Q: What does WC give for antimony on the selenium site (SbSe) (next to 1 Mg and 3 Zn) in MgZnSe2 in P3m1, trigonal (1 in every 18 substituted) (remark: doubtful: the moment doesn't fit the electron count, so bands are partly filled on this k-mesh)?
A: The net spin moment of the cell is 0.610 μB and the largest spin moment on one atom is 0.115 μB.

Q: What does BLYP give for lutetium on the zirconium site (LuZr) in zircon (ZrSiO4) (1 in every 8 substituted) (remark: doubtful)?
A: The net spin moment of the cell is 0.005 μB and the largest spin moment on one atom is 0.000 μB.

Q: What does GGA-PBEsol give for a neutral vacancy on the cadmium sublattice (VCd) (site 4 of 7) in Cd7HgS8 in P3m1, trigonal (48-site supercell) (remark: doubtful: the moment doesn't fit the electron count, so bands are partly filled on this k-mesh)?
A: The net spin moment of the cell is 0.657 μB and the largest spin moment on one atom is 0.092 μB.

Task: estimate the r2SCAN+D3(BJ)-ATM result for gallium on the silicon site (GaSi) in HfSn2SiO8 in I-4m2, tetragonal (1 in every 4 substituted).
Answer: net spin moment of the cell 1 μB and largest spin moment on one atom 0.086 μB

Q: What does GGA-PBEsol give for Li substituting for Hg in CsNaHgS2 in Cmme (1 in 6) (remark: doubtful: the moment doesn't fit the electron count, so bands are partly filled on this k-mesh)?
A: The net spin moment of the cell is 0.806 μB and the largest spin moment on one atom is 0.164 μB.

Task: estimate the r²SCAN result for silver on the tin site (AgSn) in SrSnO3 in Imma, orthorhombic (25% Ag-doped).
Answer: net spin moment of the cell 0.997 μB and largest spin moment on one atom 0.375 μB

Task: estimate the TPSS result for niobium on the calcium site (NbCa) in CaF2 in Fm-3m, cubic (12.5% Nb-doped) (remark: doubtful: a missing or small moment may come from starting with too little spin, or none).
Answer: net spin moment of the cell 1 μB and largest spin moment on one atom 0.592 μB

Task: estimate the WC result for rhodium on the platinum site (Rh_Pt) (site 3 of 3) in a sheet of VPt3S2Se6 (16.7% Rh-doped).
Answer: net spin moment of the cell 1 μB and largest spin moment on one atom 0.910 μB

Task: estimate the TASK result for arsenic on the zinc site (AsZn) (site 2 of 2) in 4H-ZnS (1 in every 16 substituted).
Answer: net spin moment of the cell 1.008 μB and largest spin moment on one atom 0.388 μB

Q: What does GGA-PBEsol give for potassium on the strontium site (KSr) (next to 1 Br, 2 Cl and 3 P) in Sr4P2ClBr in P2/m, monoclinic (1 in every 16 substituted)?
A: The net spin moment of the cell is 1 μB and the largest spin moment on one atom is 0.230 μB.

Task: estimate the BEEF-vdW result for a neutral vacancy on the cadmium sublattice (VCd) in Cd2Zn2SSe3 in Amm2, orthorhombic (32-site supercell) (remark: doubtful: the moment doesn't fit the electron count, so bands are partly filled on this k-mesh).
Answer: net spin moment of the cell 0.739 μB and largest spin moment on one atom 0.152 μB

Q: What does WC give for Ca substituting for Lu in fergusonite LuNbO4 in C2/c (1 in 4) (remark: doubtful: the moment doesn't fit the electron count, so bands are partly filled on this k-mesh)?
A: The net spin moment of the cell is 0.791 μB and the largest spin moment on one atom is 0.057 μB.

Task: estimate the r2SCAN-L result for calcium on the indium site (CaIn) in delafossite CuInO2 (1 in every 7 substituted).
Answer: net spin moment of the cell 1 μB and largest spin moment on one atom 0.129 μB

Task: estimate the HSE result for gallium on the zinc site (GaZn) in Sr3CoZnO6 in R-3c, rhombohedral (1 in every 4 substituted).
Answer: net spin moment of the cell 3 μB and largest spin moment on one atom 1.058 μB

Task: estimate the LDA+U result for tungsten on the vanadium site (W_V) in MgV2O5 in Cmcm, orthorhombic (1 in every 12 substituted) (remark: doubtful: the moment doesn't fit the electron count, so bands are partly filled on this k-mesh).
Answer: net spin moment of the cell 11.87 μB and largest spin moment on one atom 1.132 μB

Q: What does GAM give for Cr substituting for Mn (site 2 of 2) in MnSb2Te4 in P-1 (1 in 4) (remark: not the ground state)?
A: The net spin moment of the cell is 19 μB and the largest spin moment on one atom is 4.267 μB.

Q: What does r2SCAN+D3(BJ)-ATM give for Li substituting for V in scheelite-type ScVO4 in I41/a (1 in 10)?
A: The net spin moment of the cell is 4 μB and the largest spin moment on one atom is 0.751 μB.

Task: estimate the GGA-PBEsol result for sodium on the gadolinium site (NaGd) in M-type GdTaO4 in C2/c, monoclinic (1 in every 4 substituted).
Answer: net spin moment of the cell 19 μB and largest spin moment on one atom 6.860 μB

Task: estimate the r²SCAN result for a neutral Sb vacancy (8-fold site) in KMg4Sb3 in P4/mmm (32-atom cell) (remark: doubtful: the moment doesn't fit the electron count, so bands are partly filled on this k-mesh).
Answer: net spin moment of the cell 0.500 μB and largest spin moment on one atom 0.020 μB

Q: What does B3PW91 give for a neutral Sb vacancy in Ga3AlP3Sb in R3m (32-atom cell) (remark: doubtful: the moment doesn't fit the electron count, so bands are partly filled on this k-mesh)?
A: The net spin moment of the cell is 0.500 μB and the largest spin moment on one atom is 0.110 μB.

Q: What does r2SCAN+D3(BJ) give for zirconium on the lutetium site (ZrLu) in Ba2Lu2O5 in P4/mmm, tetragonal (1 in every 8 substituted)?
A: The net spin moment of the cell is 0.999 μB and the largest spin moment on one atom is 0.056 μB.

Task: estimate the r2SCAN+rVV10 result for Pb substituting for Li in LiYW2O8 in P2/c (1 in 4).
Answer: net spin moment of the cell 1 μB and largest spin moment on one atom 0.166 μB

Q: What does r2SCAN+rVV10 give for Te substituting for I in ZrI3 in P63/mcm (16.7% Te) (remark: doubtful: the moment doesn't fit the electron count, so bands are partly filled on this k-mesh)?
A: The net spin moment of the cell is 0.500 μB and the largest spin moment on one atom is 0.151 μB.

Q: What does r²SCAN give for phosphorus on the oxygen site (PO) (site 2 of 2) in NaZnSO4F in C2/c, monoclinic (1 in every 16 substituted)?
A: The net spin moment of the cell is 1 μB and the largest spin moment on one atom is 0.399 μB.

Task: estimate the r2SCAN+D3(BJ)-ATM result for hafnium on the gallium site (HfGa) in Ga2S2Te in I41md, tetragonal (1 in every 16 substituted).
Answer: net spin moment of the cell 1 μB and largest spin moment on one atom 0.373 μB

Task: estimate the r²SCAN result for neutral interstitial chlorine (Cl_i) in Na3InCl6 in R3, rhombohedral (30-site supercell).
Answer: net spin moment of the cell 1 μB and largest spin moment on one atom 0.431 μB

Task: estimate the DFT-LDA result for tungsten on the hafnium site (WHf) in ferroelectric orthorhombic HfO2 (1 in every 8 substituted).
Answer: net spin moment of the cell 2 μB and largest spin moment on one atom 1.362 μB

Task: estimate the EV93 result for gallium on the mercury site (GaHg) in Cu2HgI4 in P-42m, tetragonal (1 in every 4 substituted).
Answer: net spin moment of the cell 0.926 μB and largest spin moment on one atom 0.228 μB

Q: What does MS-B86bl give for Rb substituting for Ba (6-fold site) in Ba2TiO4 in P21/c (1 in 8)?
A: The net spin moment of the cell is 1 μB and the largest spin moment on one atom is 0.406 μB.

Task: estimate the HISS result for iron on the niobium site (FeNb) in A15 Nb3In (1 in every 24 substituted) (remark: doubtful).
Answer: net spin moment of the cell 3.72 μB

Q: What does AK13 give for cadmium on the copper site (CdCu) in hexagonal delafossite YCuO2 (1 in every 8 substituted)?
A: The net spin moment of the cell is 1 μB and the largest spin moment on one atom is 0.218 μB.

Task: estimate the r²SCAN result for BaRh4SO7 in Cm, monoclinic (pair in the close arrangement) (remark: doubtful).
Answer: net spin moment of the cell 0.130 μB and largest spin moment on one atom 0.182 μB